Calculated properties

SrTiO3 (perovskite, 4 f.u.) with 1 Bi-for-Sr and 1 Li-for-Sr substitutions, lowest arrangement found, stress-free, space group Pm, pseudocubic axes a ≤ b ≤ c by PBEsol on r²SCAN+rVV10 geometries (remark: not checked against measurements) -> site-averaged aa component of the Bi Born effective charge tensor 4.45 e, ⟨Z*_bb⟩ of Bi 4.69 e, mean Z*_cc(Bi) 4.71 e, site-averaged aa component of the Ti Born effective charge tensor 6.44 e, ⟨Z*_bb⟩ of Ti 6.30 e, mean Z*_cc(Ti) 5.44 e
Bi-doped anatase TiO2 with 2 Bi substituting for Ti and 1 oxygen vacancy per 12 formula units, lowest arrangement found, stress-free, space group P1, the ideal anatase cell's axes a ≤ b by PBEsol on r²SCAN+rVV10 geometries (remark: not checked against measurements; the anatase cell is partly reconstructed) -> site-averaged aa component of the Bi Born effective charge tensor 4.34 e, ⟨Z*_bb⟩ of Bi 4.53 e, mean Z*_cc(Bi) 4.95 e, site-averaged aa component of the Ti Born effective charge tensor 5.66 e, ⟨Z*_bb⟩ of Ti 5.86 e, mean Z*_cc(Ti) 5.18 e